Simulation summary

[harmonic transition-state theory on rev-vdW-DF2] dissociation of adsorbed CH2CH2I into adsorbed C2H4 and I on Ru(0001) (remark: this method missed its lab check on barriers; no saddle, as the path falls straight to the products; a reactant or product has no intact minimum): log10 of the reverse rate coefficient in s⁻¹ per surface site at 300 °C, for unit coverages of the reacting species = -4.9
[r2SCAN+rVV10//rev-vdW-DF2] Ti(CH3CH(CH3)O)4 adsorbed on Al-terminated Al3Ti(110) precovered with 5.9 CH3 per nm², A = 1.87 nm² (remark: the same calculation in rev-vdW-DF2 missed its lab check on clean surfaces; an adsorbed state may be short-lived): Ead (negative = bound) = -0.80 eV
[r²SCAN] oxygen vacancy in amorphous In–Ga–Zn–O (In:Ga:Zn = 2:1:1), 171-atom supercell, sample 6, EF at the CBM, referenced to ½O2 (remark: a learned potential made the glass; not checked against measurements): E_form,min + E_mig (long-range), charge +2 = 2.77 eV
[rev-vdW-DF2//r2SCAN+rVV10] surface-fluorinated monoclinic ZrO2(-111) (F coverage: 18.0 atoms/nm²), reaction Zr* + 4 F* + H(Me2amd)(g) → Zr vacancy + ZrF3(Me2amd)(g) + HF(g) (Me2amd = N,N'-dimethylacetamidinate) at a top Zr atom (originally bonded to already come out onto the surface, 6.4 Å from its site, and has 6 F), rebuilt surface structure, A_cell = 1.33 nm² (remark: r2SCAN+rVV10 missed its lab check on which materials etch; the surface has many rebuilt forms, and lower ones may exist; the surface is metastable, as it has a lower form): overall reaction energy per atom removed = 2.35 eV
[rev-vdW-DF2] single F dopant replacing a host atom 3.0 Å under the Mo(100) surface, F displaced from the lattice site after relaxation (remark: this method missed its lab check on pure metals): E_f(F_Mo) vs. HF(g) − 0.5 H2(g) and solid Mo = 3.40 eV, energy of the impurity at this site relative to the same kind of site 4.6 Å deep (negative means more stable here) = -0.62 eV
[RPBE] isolated Ti atom on pristine W2N(001) (tetragonal, prototype β-Mo2N), prior to any reaction with the substrate (remark: the same calculation in r2SCAN+rVV10 missed its lab check; the surface is metastable, as it has a lower form): binding energy relative to the free atom (positive = bound) = 4.37 eV
[LDA] layered hexagonal (held flat) Al0.67Sc0.33N with B on 8.33% of the cation sites, clamped to the wurtzite phase's (0001) plane at -2% biaxial strain, one quasi-random Al28Sc16B4N48 cell (remark: the same calculation in HSE06 missed its lab check): calculated energy gap (counting any defect levels) = 1.59 eV
[PBEsol on r2SCAN geometries] ZnS [F-43m], inclusion of four hexagonally stacked layers on (111), both faces together (remark: not checked against measurements): planar fault energy = 26.4 mJ/m²